First-principles data

| Crystal | Space group | Case | Method | Remark | Result |
|---|---|---|---|---|---|
| ZrCo2P2 | I4/mmm | (100) surface, 7.3 Å film | DFT-r2SCAN | - | electronic DOS in a window of about ±0.2 eV centered on the Fermi energy 0.625 states/eV per atom; spin polarisation in the vicinity of the Fermi level -9.11 %; maximum atom-resolved spin moment 0.347 Bohr magnetons |
| CaIr$_2$In$_7$(100) surface | I4/mmm, No. 139 | 4.6 Å thick layer | DFT-PBEsol | - | electronic DOS in a window of about ±0.2 eV centered on the Fermi energy 0.729 states/eV per atom |
| Hf6PtP2 | P-62m | (10-10) surface, 6.3 Å film | MS-B86bl | - | electronic DOS in a window of about ±0.2 eV centered on the Fermi energy 0.995 states/eV per atom |
| Ca5Au4Ge | P4/mmm | (110) surface, 7.5 Å film | DFT-PBEsol | - | electronic DOS in a window of about ±0.2 eV centered on the Fermi energy 0.517 states/eV per atom |
| LaNiCuSi$_2$(100) surface | P4/nmm, No. 129 | 4.1 Å thick layer | optPBE-vdW | - | electronic DOS in a window of about ±0.2 eV centered on the Fermi energy 0.462 states/eV per atom |
| Sn$_2$HgS$_3$ | I4/mmm, No. 139 | - | r2SCAN-L | - | electronic DOS in a window of about ±0.2 eV centered on the Fermi energy 0.292 states/eV per atom |
| Y$_2$HfN$_3$(110) surface | I4/mmm, No. 139 | 9.5 Å thick layer | DFT-PBEsol | - | electronic DOS in a window of about ±0.2 eV centered on the Fermi energy 0.190 states/eV per atom |
| HfTiCu(110) surface | P4/nmm, No. 129 | 10.8 Å thick layer | DFT-HSE06 | - | electronic DOS in a window of about ±0.2 eV centered on the Fermi energy 0.718 states/eV per atom |
| BaPdZnAl(11$\bar{2}$0) surface | R3m, No. 160 | 4.4 Å thick layer | DFT-r2SCAN | - | electronic DOS in a window of about ±0.2 eV centered on the Fermi energy 0.720 states/eV per atom |
| Fe$_3$Al(100) surface | I4/mmm, No. 139 | 10.0 Å thick layer | DFT-r2SCAN | - | electronic DOS in a window of about ±0.2 eV centered on the Fermi energy 0.655 states/eV per atom; spin polarisation in the vicinity of the Fermi level -36.77 %; maximum atom-resolved spin moment 2.908 Bohr magnetons |
| V | Pm$\bar{3}$n, No. 223 | - | DFT-r2SCAN | - | electronic DOS in a window of about ±0.2 eV centered on the Fermi energy 1.147 states/eV per atom |
| MgRh4Zn3 | R-3m | (11-20) surface, 10.6 Å film | N12 | - | electronic DOS in a window of about ±0.2 eV centered on the Fermi energy 0.900 states/eV per atom |
| NbPtSi(001) surface | Pnma, No. 62 | 14.7 Å thick layer | DFT (LDA) | - | electronic DOS in a window of about ±0.2 eV centered on the Fermi energy 0.678 states/eV per atom |
| HfCo$_4$As$_2$(100) surface | P4$_2$/mnm, No. 136 | 10.4 Å thick layer | DFT-HSE06 | - | electronic DOS in a window of about ±0.2 eV centered on the Fermi energy 0.148 states/eV per atom; spin polarisation in the vicinity of the Fermi level 23.71 %; maximum atom-resolved spin moment 2.186 Bohr magnetons |
| MnFe$_4$ | R$\bar{3}$m, No. 166 | - | optPBE-vdW | - | electronic DOS in a window of about ±0.2 eV centered on the Fermi energy 1.069 states/eV per atom; spin polarisation in the vicinity of the Fermi level 42.82 %; maximum atom-resolved spin moment 1.990 Bohr magnetons |
| IrB3 | P-6m2 | (11-20) surface, 5.8 Å film | DFT-PBEsol | doubtful | electronic DOS in a window of about ±0.2 eV centered on the Fermi energy 0.391 states/eV per atom |
| Nb7Ru | I4/mmm | - | DFT-r2SCAN | - | electronic DOS in a window of about ±0.2 eV centered on the Fermi energy 0.799 states/eV per atom |
| AgSbSe$_3$ | C2/m, No. 12 | - | DFT-r2SCAN | - | electronic DOS in a window of about ±0.2 eV centered on the Fermi energy 0.511 states/eV per atom |
| Sc$_3$Se | - | (001) slab, thickness ~8 Å, Al replacing the outermost Sc atoms | PBEsol+SOC | - | electronic DOS in a window of about ±0.2 eV centered on the Fermi energy 0.736 states/eV per atom |
| TiS$_2$ | C2/m, No. 12 | 2D sheet, number of layers: 2 | DFT (LDA) | - | electronic DOS in a window of about ±0.2 eV centered on the Fermi energy 0.177 states/eV per atom |
| Ta$_2$AlC(11$\bar{2}$0) surface | R3m, No. 160 | 7.7 Å thick layer | DFT-PBEsol | - | electronic DOS in a window of about ±0.2 eV centered on the Fermi energy 0.600 states/eV per atom |
| ZrAg$_2$In(110) surface | Fm$\bar{3}$m, No. 225 | 4.7 Å thick layer | BEEF-vdW | - | electronic DOS in a window of about ±0.2 eV centered on the Fermi energy 0.837 states/eV per atom |
| Mg3Ni2In2 | R-3m | - | DFT (LDA) | - | electronic DOS in a window of about ±0.2 eV centered on the Fermi energy 0.325 states/eV per atom |
| Ti6PtTe2 | P-62m | (10-10) surface, 18.7 Å film | r2SCAN+SOC | - | electronic DOS in a window of about ±0.2 eV centered on the Fermi energy 0.966 states/eV per atom |